DFT results

crystal  symmetry  functional  density of states within about 0.2 eV of the Fermi energy [states/eV per atom]
CaPt$_{3}$Si  I4mm  r²SCAN  0.240
Cr$_{3}$Pd$_{2}$  I4/mmm  r²SCAN  0.922